Simulation summary

Q: What does r2SCAN+rVV10 give for Zr(IO$_3$)$_4$ in P4/n?
A: The average Zr Bader charge is 2.76 e, the average I Bader charge is 2.74 e and the average O Bader charge is -1.14 e.

Task: estimate the r2SCAN+rVV10 result for CH$_3$I in Pnma.
Answer: average C Bader charge -0.24 e, average H Bader charge 0.08 e and average I Bader charge 0.01 e

Q: What does r2SCAN+rVV10 give for C$_{14}$H$_{18}$O$_{12}$S$_2$Zn in P$\bar{1}$?
A: The average Zn Bader charge is 1.45 e, the average H Bader charge is 0.40 e, the average C Bader charge is 0.20 e, the average O Bader charge is -1.28 e and the average S Bader charge is 2.02 e.

Task: estimate the r²SCAN result for Ti$_2$VB$_2$ in Immm.
Answer: average Ti Bader charge 1.31 e, average V Bader charge 0.39 e and average B Bader charge -1.50 e

Q: What does r²SCAN give for Pt2Zn4GaAl in P-6m2?
A: The average Pt Bader charge is -2.02 e, the average Zn Bader charge is 0.39 e, the average Ga Bader charge is 0.55 e and the average Al Bader charge is 1.92 e.

Task: estimate the r2SCAN+rVV10 result for Fr2LiYbI6 in Fm-3m.
Answer: average Fr Bader charge 0.85 e, average Li Bader charge 0.91 e, average Yb Bader charge 1.77 e and average I Bader charge -0.73 e

Task: estimate the r2SCAN+U result for Li$_2$GeVO$_5$ in P4/nmm.
Answer: average Li Bader charge 0.91 e, average Ge Bader charge 2.47 e, average V Bader charge 2.15 e and average O Bader charge -1.29 e

Q: What does r²SCAN give for Ta$_5$Cr$_4$Fe in P4/mmm?
A: The average Ta Bader charge is 0.41 e, the average Cr Bader charge is -0.30 e and the average Fe Bader charge is -0.88 e.

Q: What does r²SCAN give for Ca$_2$Cu$_4$InGa$_3$ in P$\bar{4}$m2?
A: The average Ca Bader charge is 1.42 e, the average Cu Bader charge is -0.53 e, the average In Bader charge is -0.02 e and the average Ga Bader charge is -0.24 e.

Task: estimate the r2SCAN+rVV10 result for C$_{10}$H$_{12}$CdN$_2$O$_8$S$_2$ in P2$_1$/c.
Answer: average N Bader charge -1.33 e, average H Bader charge 0.29 e, average Cd Bader charge 1.40 e, average C Bader charge 0.18 e, average O Bader charge -1.37 e and average S Bader charge 3.43 e

Q: What does r2SCAN+rVV10 give for CsTlSiTeSe$_2$ in C2/m?
A: The average Cs Bader charge is 0.80 e, the average Tl Bader charge is 0.55 e, the average Si Bader charge is 1.68 e, the average Te Bader charge is -0.68 e and the average Se Bader charge is -1.17 e.

Q: What does r²SCAN give for tetragonal Ga5CrHf in P4/mmm, no. 123?
A: The average Hf Bader charge is 1.35 e, the average Cr Bader charge is 0.46 e and the average Ga Bader charge is -0.36 e.

Task: estimate the r2SCAN+rVV10 result for monoclinic ThCs2Br4Cl2 in C2/m, no. 12.
Answer: average Cs Bader charge 0.87 e, average Th Bader charge 2.50 e, average Br Bader charge -0.70 e and average Cl Bader charge -0.73 e

Q: What does r²SCAN give for Ti$_5$TaZn$_4$ in P4/mmm?
A: The average Ti Bader charge is 1.05 e, the average Ta Bader charge is -0.91 e and the average Zn Bader charge is -1.08 e.

Q: What does r²SCAN give for VOF$_3$ in P4$_1$?
A: The average V Bader charge is 2.42 e, the average O Bader charge is -0.56 e and the average F Bader charge is -0.62 e.

Q: What does r2SCAN+rVV10 give for Mg$_2$SCl$_2$ in P$\bar{3}$m1?
A: The average Mg Bader charge is 1.72 e, the average S Bader charge is -1.70 e and the average Cl Bader charge is -0.87 e.

Task: estimate the r²SCAN result for Mg$_2$AuSn in P4/mmm.
Answer: average Mg Bader charge 1.57 e, average Au Bader charge -2.03 e and average Sn Bader charge -1.11 e

Task: estimate the r²SCAN result for Sr$_2$Mn$_3$Bi$_2$O$_2$ in I4/mmm.
Answer: average Sr Bader charge 1.51 e, average Mn Bader charge 0.83 e, average Bi Bader charge -1.29 e and average O Bader charge -1.46 e

Q: What does r²SCAN give for BaPt$_2$P$_2$ in P4/nmm?
A: The average Ba Bader charge is 1.35 e, the average Pt Bader charge is -0.49 e and the average P Bader charge is -0.19 e.

Q: What does r²SCAN give for Sr$_4$AgAu$_3$ in Pmm2?
A: The average Sr Bader charge is 1.34 e, the average Ag Bader charge is -1.12 e and the average Au Bader charge is -1.41 e.

Task: estimate the r²SCAN result for Fr2GeB4O9 in C2.
Answer: average Fr Bader charge 0.92 e, average Ge Bader charge 2.53 e, average B Bader charge 2.42 e and average O Bader charge -1.56 e

Task: estimate the r2SCAN+rVV10 result for CsNa$_2$AlSb$_2$ in Ibam.
Answer: average Cs Bader charge 0.71 e, average Na Bader charge 0.81 e, average Al Bader charge 1.54 e and average Sb Bader charge -1.93 e

Q: What does r2SCAN+rVV10 give for C$_{12}$H$_{14}$N$_4$O$_4$ in Fdd2?
A: The average C Bader charge is 0.42 e, the average H Bader charge is 0.31 e, the average O Bader charge is -1.25 e and the average N Bader charge is -1.11 e.

Task: estimate the r²SCAN result for Yb$_2$Pd$_3$Ga$_9$ in C2/c.
Answer: average Yb Bader charge 1.34 e, average Pd Bader charge -0.94 e and average Ga Bader charge 0.02 e